Simulation summary

amorphous In-Ga-Zn-O (In:Ga:Zn = 1:1:2), O atom (bonded to 1 In, 1 Ga and 2 Zn; to 1 Ga and 2 Zn without the defect; 3.09 Å from the defect) at an O vacancy holding one H (charge +1; as H on metal; the missing O was bonded to 1 In and 2 Zn; nearest metals Zn at 1.8 Å, In at 2.0 Å, Zn at 2.8 Å, Zn at 2.9 Å and Zn at 3.0 Å) / r2SCAN (remark: not checked against measurements; a learned potential made the glass; without the cell's charged background, about 0.2 eV higher per unit of positive charge; with the core hole its sign may differ) / initial-state O 1s core-level shift (CLS) from the mean O binding energy in the defect-free film 0.30 eV / initial-state ΔBE(O 1s) vs. the same atom without the defect 0.33 eV
amorphous In-Ga-Zn-O (In:Ga:Zn = 2:2:1), Ga atom (bonded to 4 O at 1.82 to 1.91 Å), defect-free, quenched sample 8 / LAK on r2SCAN geometries (remark: such values missed their lab check; a learned potential made the glass) / ⁷¹Ga quadrupole coupling constant (C_Q) -18.8 MHz
SiH3Cl(ads) → SiH2Cl(ads) + H(ads) on Si-terminated IrSi(011) (axes b < a < c) / harmonic transition-state theory on RPBE//rev-vdW-DF2 / log₁₀(k_−1/s⁻¹), reverse step, per site with θ = 1 for each reacting adsorbate, T = 300 °C 0.3 / log10 of the reactive sticking coefficient at 300 °C -6.1
the aqueous cleavage of the Si-N bond of Si(CH2SiH3)(OH)2-NHSiH3 (a cluster model of SiCN) by HF, 3 further explicit waters, etchant at 1 mol/L, associative path / PBE0-D3(BJ)/SMD//B3LYP-D4 (remark: this method missed its lab check; ωB97M-V's Si-N barriers are far below those from measured etch rates) / Gibbs energy of activation at 25 °C taken as the largest increase from the reactants or any preceding minimum 55.2 kJ/mol / base-10 logarithm of the per-bond Eyring rate in s⁻¹ at 25 °C and an etchant concentration of 1 mol L⁻¹ 3.1
oxygen vacancy in amorphous InGaZnO4 (cooling rate 3 K/ps), 168-atom sample no. 7 / r2SCAN (remark: a learned potential made the glass; not checked against measurements; the RPA puts such levels lower in energy) / depth of the thermodynamic transition level ε(+2/0) below the CBM, using the most stable site for each charge -0.03 eV
the gas-phase reaction W((CH3)3CN)2(N(CH3)2)2 → W((CH3)3CN)(N(CH3)2)2 + (CH3)3CN / ωB97M(2)//PBE0-D3(BJ) (remark: not checked against measurements; a species has a lower, rearranged form) / heat of reaction, ΔH, at 298 K 527.0 kJ/mol
interstitial H in amorphous In-Ga-Zn-O with an In:Ga:Zn atomic ratio of 2:1:1, mean over sites / HISS (remark: a learned potential made the glass; not checked against measurements; some of its traps are shallow in r2SCAN, and may ionise in a larger cell) / energy of a hydroxyl group with two neighbouring trapped electrons, referenced to the hydride (net charge -1) -0.32 eV
the aqueous cleavage of the Ge-S bond of Ge(OH)3-SGeH3 (a cluster model of sulfur-passivated germanium) by H2O2 (keeping its O-O bond), 3 further explicit waters, etchant at 1 mol/L, associative path / LC-ωPBE-D3(BJ)/SMD//B3LYP-D4 (remark: this method missed its lab check; the change with temperature is unreliable) / base-10 logarithm of the per-bond Eyring rate in s⁻¹ at 80 °C and an etchant concentration of 1 mol L⁻¹ -4.4
amorphous InZnO_x (In/Zn = 1/1), In atom (bonded to 5 O; 3.47 Å from the defect) at an O vacancy (charge +2; the missing O was bonded to 2 In and 2 Zn; nearest metals Zn at 2.3 Å, In at 2.5 Å, In at 2.7 Å, Zn at 3.1 Å and Zn at 3.2 Å) / HSE06 on r2SCAN geometries (remark: such values missed their lab check, which had only other elements; a learned potential made the glass) / indium-115 quadrupolar coupling C_Q -328 MHz
freestanding (001)-oriented monoclinic Hf0.5Zr0.5O2 (P21/c) thin film with a thickness of 6 cation layers, Hf and Zr in alternate planes, with 1 HCl taken up on each face per 27 Å² cell / one-shot HSE06 on r2SCAN+rVV10 orbitals and geometries (remark: not checked against measurements; sensitive to the arrangement of H) / ionization potential change ΔI compared with the bare slab (bulk valence band top to vacuum level, both faces averaged) 0.12 eV
amorphous Al2O3 with 7.2 OH per nm², MoOF4 adsorbed on a full inhibitor layer of aniline (bound by aniline + OH* → C6H6N* + H2O; 4.5 per nm²), less one molecule per cell,, 1.11 nm² cell, gas at 10 Pa / transition-state theory on r2SCAN+rVV10 (remark: not checked against measurements; one patch of a glass that a learned potential made; the adsorbed precursor has a lower state, perhaps behind a barrier; the slab has a lower form; with estimated vibrations) / base-10 logarithm of the equilibrium fractional coverage of the intact adsorbate at 400 °C, without reactions -5.3
non-crystalline Si3N4 with 4.3 surface NH2 and 4.3 surface NH per square nanometer, reaction N-H* + MoCl5 → N-MoCl4* + HCl at a full inhibitor layer of pinacolborane (bound by HBpin + H* → BC6H12O2* + H2; 1.7 per nm²), 1.16 nm² cell / r2SCAN+rVV10 (remark: one patch of a glass that a learned potential made; the slab has a lower form) / Bader net atomic charge of the reacting H at the saddle point 0.41 e / Bader net atomic charge of the reacting Mo at the saddle point 2.03 e / Bader net atomic charge of the reacting Cl at the saddle point -0.53 e
Mo2As3 (space group C2/m), r2SCAN structure, axes b < c < a / HSE06 + Boltzmann transport with a constant mean free path (remark: not checked against measurements) / transverse Lorentz-force magnetoresistance Δρ/ρ (mean over three axes, B × MFP = 100 T nm) 2.4 % / transverse Lorentz-force magnetoresistance Δρ/ρ (mean over three axes, B × MFP = 1000 T nm) 76 % / longitudinal orbital magnetoresistance Δρ/ρ at Bℓ = 100 T nm, averaged over three axes 0.95 % / longitudinal orbital magnetoresistance Δρ/ρ at Bℓ = 1000 T nm, averaged over three axes 21 %
Hf(OiPr)4 adsorbed on α-cristobalite SiO2(101) with 4.9 single silanols per nm², coverage 0.61 per nm², intact / ωB97M-V//r2SCAN+rVV10 (remark: the same calculation in r2SCAN+rVV10 missed its lab check; counts from the monomer, though the vapour can be largely dimers; at best metastable, as a reacted form is lower in r2SCAN+rVV10) / ΔE_ads (negative means binding) -1.71 eV
Gd-substituted wurtzite Al0.83Sc0.17N (2.08% cation-site substitution), stress-free, one quasi-random Al39Sc8GdN48 cell / r2SCAN+rVV10 / crystal volume per cation-sublattice site 22.18 Å³ / lattice constant ratio (c/a) 1.575 / mean wurtzite internal parameter u 0.3865
monoclinic HfO2 (space group P21/c), Tc on Hf's site, net spin 3 μB at charge 0 and 2 μB at charge -1 / HSE06 (remark: the host also self-traps holes; such energies were too low in their lab check) / vertical PL energy, valence band hole captured by the defect at q = -1 3.05 eV / E_opt (vertical), hole photoionization to the valence band from charge 0 4.75 eV
SiC (space group F-43m), As on Si's site at the extrinsic stacking fault on (111), charge +1 / PBEsol on r2SCAN geometries (remark: not checked against measurements) / dopant segregation energy at the site closest to the fault plane, taken from the side of the polar fault with the lower dopant energy, negative values meaning segregation is favored 0.166 eV / dopant segregation energy at the most favorable site near the fault, taken from the side of the polar fault with the lower dopant energy, negative values meaning segregation is favored 0.036 eV
initially bare AlN(10-10), after adsorbing 4.3 HBr per nm², 0.93 nm² cell / r2SCAN+rVV10 (remark: from a provisional projection) / initial mean ICOHP of intact N–Al backbonds, surface N later bonded to 1 added H -6.81 eV / post-modification mean ICOHP of surviving back bonds to Al at surface N bonded to 1 added H -5.51 eV
the reaction CH2CH* → C2H2* + H* on Mo(321) / RPBE//rev-vdW-DF2 / ETS − EIS, with the adsorbed reactant as initial state 0.10 eV
free-standing (111) slab of polar orthorhombic (Pca21) ZrO2 with 5 cation layers, polar axis c, with 4 HF taken up on each face per 46 Å² cell / r2SCAN+rVV10 (remark: not checked against measurements; some molecules are loosely bound and turn easily; sensitive to the arrangement of H; the k-mesh can miss a band edge) / ionisation energy of the positively polarised face 6.09 eV / ionisation potential at the negatively polarised face 8.36 eV / EA (positive polar face) 2.53 eV / electron affinity (negative polarization face) 4.80 eV / computed Eg (counting any surface states) 3.6 eV
HCHO adsorbed on Si-terminated TaSi2(10-12) / r2SCAN+rVV10//rev-vdW-DF2 (remark: the same calculation in rev-vdW-DF2 missed its lab check on binding energies; the surface itself rearranges) / ΔG_ads (harmonic approximation, 200 °C, 10 Pa) -0.84 eV / ΔG_ads (harmonic approximation, 300 °C, 10 Pa) -0.57 eV / ΔG_ads (harmonic approximation, 400 °C, 10 Pa) -0.31 eV
short-circuited capacitor of tetragonal P4mm KNbO3(001) with Ni-terminated NiAl(001) electrodes, 17 cation planes thick, ending in KO, CsCl-type NiAl strained to fit the film, abrupt single-domain model / r2SCAN+rVV10 (remark: not checked against measurements; a band edge is near the Fermi level in r2SCAN+rVV10, so carriers may spill into the film) / zero-field polarization along the film normal for the mid-film geometry 25.6 μC/cm² / electric displacement field at the center of the film 24.4 μC/cm²
single Ga adatom on suspended monolayer 1H (trigonal prismatic) MoS2 with one Mo site occupied by Nb / r2SCAN+rVV10 (remark: not checked against measurements) / permeation barrier across the sheet, referenced to the landing site 6.16 eV
gas-phase dissociative ionization e⁻ + AlMe(nPr) → AlMe + nPr⁺ (rearranged) + 2 e⁻ / B2GP-PLYP-D3(BJ)//ωB97X-D3(BJ) (remark: not checked against measurements) / thermochemical onset at 0 K 8.83 eV